DFT results

## In₃NP₂(110) surface (Cmc2₁, no. 36), 3.8 Å slab
HSE06 hybrid DFT results
calculated min. direct gap: 2.831 eV

## B₄PAsSb₂ (Pmm2, no. 25), neutral P interstitial, periodic cell with 64 atoms
AM05 results
remark: doubtful
total magnetization of the cell: 0.376 Bohr magnetons
largest local magnetic moment (spin contribution): 0.038 Bohr magnetons

## Y₃CoTe(010) surface (P2₁/m, no. 11), 7.8 Å slab
HISS+SOC results
remark: doubtful: it includes the strain energy of another functional's geometry
surface energy per unit area: 0.96 J m⁻²

## Au6GeBi2 (P-3m1)
r2SCAN meta-GGA results
D(E) averaged from about 0.2 eV below to about 0.2 eV above E_F: 0.308 states/eV per atom

## tetragonal SrTiO3 (I4/mcm), Re substituting for Sr, 1 in 8
TASK results
calculated electronic gap between occupied and empty levels: 0.000 eV

## stannite Cu₂ZnGeTe₄, Ca atom occupying a Cu lattice site, site fraction 1/10
DFT-LDA results
remark: doubtful: it includes the strain energy of another functional's geometry
substitutional energy: -1.99 eV

## YNbSi(100) surface (P4/nmm, no. 129), 13.9 Å slab
DFT (PBEsol) results
surface energy per unit area: 1.96 J m⁻²

## NaNiO₆I (P312, no. 149), neutral Ni interstitial, 27-atom supercell, elemental reference states
DFT-LDA results
remark: doubtful: it includes the strain energy of another functional's geometry
energy of formation: -0.27 eV

## B2 CoAl (Pm-3m, no. 221)
PBEsol+SOC results
D(E) averaged from about 0.4 eV below to about 0.4 eV above E_F: 0.477 states/eV per atom

## tetragonal zircon BiVO₄ (I4₁/amd, no. 141), Co atom occupying a Bi lattice site, site fraction 1/8
r2SCAN meta-GGA results
cell parameter a: 7.192 Å
lattice parameter c: 6.473 Å
relative change in volume per atom: -2.558 %

## EuAg₅ (P6/mmm, no. 191), La atom occupying a Eu lattice site, site fraction 1/6
PET-OMat-S (machine-learned potential) results
substitutional energy: 0.11 eV

## Mn₃Sn₂S₂ (R-3m, no. 166), neutral S vacancy, periodic cell with 28 atoms
PBEsol+DMFT results
largest long-lived d-shell local moment in the paramagnetic state: 2.306 Bohr magnetons
maximum short-time (τ = 0) d-shell moment: 2.818 Bohr magnetons

## Na₄H₁₂N₈C₈O₁₁F (Cm, no. 8)
DFT (PBEsol) results
cell parameter a: 10.22 Å
lattice constant b: 12.91 Å
lattice parameter c: 7.458 Å

## PbCO₂Cl (C2/m, no. 12), B atom occupying a C lattice site, site fraction 1/8
optB86b-vdW results
remark: doubtful
calculated largest eigenvalue gap in the neighborhood of the Fermi level: 1.395 eV

## Cs₂BeO₂(010) surface (C2/m, no. 12), 5.9 Å slab
HSEsol results
calculated band gap: 2.83 eV

## SrSiS3 (Pm-3m)
r2SCAN meta-GGA results
atomic volume: 20.2 Å³/atom

## TiWCu, (100) slab, film thickness ~8 Å, plane indexed on the ordered lattice, Ag replacing the outermost Cu atoms
r2SCAN meta-GGA results
magnetization M: 0.13 μ_B/atom

## Pb₄SnTe₅(110) surface (I4/mmm, no. 139), 9.6 Å slab
HSEsol results
electron affinity: 3.66 eV

## YNiP₂(100) surface (I-4m2, no. 119), 7.5 Å slab
DFT (PBEsol) results
calculated band gap: 0.00 eV

## TiMoSi4 (C2/m), (001) surface, 7.1 Å film
r²SCAN+SOC results
work function: 4.39 eV

## SrBiAsO₅ (P-1, no. 2), neutral As vacancy, periodic cell with 32 atoms
r2SCAN meta-GGA results
total magnetization of the cell: 1 Bohr magnetons
largest local magnetic moment (spin contribution): 0.323 Bohr magnetons

## Pd2TlSe3 (P-3m1), Cd substituting for Tl, 1 in 6
DFT (PBEsol) results
substitutional energy: 0.01 eV

## V₃Ru(001) surface (Cmcm, no. 63), 4.2 Å slab
vdW-DF3-opt1 results
work function: 4.70 eV

## Tl₃TiOF₅ (P1, no. 1), neutral Tl vacancy (site 3 of 3), periodic cell with 30 atoms
r2SCAN meta-GGA results
total magnetization of the cell: 1 Bohr magnetons
largest local magnetic moment (spin contribution): 0.233 Bohr magnetons

## Pt2SSe2Te (P21), sheet, 2 layers
rVV10 results
remark: doubtful
ionisation energy: 5.79 eV

## Be₃ZnSe₄ (P-43m, no. 215), Ag atom occupying a Zn lattice site, site fraction 1/8
HSE12 results
total magnetization of the cell: 1 Bohr magnetons
largest local magnetic moment (spin contribution): 0.141 Bohr magnetons

## RbKSc₂As₂O(100) surface (I4mm, no. 107), 4.3 Å slab
r2SCAN meta-GGA results
ionisation energy: 2.33 eV

## SrAu₂Ga₂Sn(11-20) surface (P-3m1, no. 164), 6.8 Å slab
DFT (PBEsol) results
D(E) averaged from about 0.2 eV below to about 0.2 eV above E_F: 0.539 states/eV per atom

## Sc₂RuNi(110) surface (Fm-3m, no. 225), 8.9 Å slab
rev-vdW-DF2 results
work function: 4.12 eV

## RbLi2F3 (I4/mmm)
DFT (PBEsol) results
static ε_r: 8.1

## Sr₂MgZn, (110) slab, around 8 angstroms thick, outermost magnesium swapped out for thallium
DFT (PBEsol) results
avg. NN distance r_NN: 3.324 Å
separation of the outermost nuclei along the surface normal: 5.694 Å
minimum distance d_min from a substitution site to any atom in the rest of the slab: 3.400 Å

## BaPd2Ga (R-3m)
SevenNet-0 (machine-learned potential) results
elastic stiffness constant C44: 15.47 GPa
polycrystalline Poisson's ratio ν (Hill average): 0.348
longitudinal sound velocity v_l (polycrystalline): 3.398 km s⁻¹
aggregate shear-wave velocity V_S: 1.640 km s⁻¹
θ_D^el: 189.7 K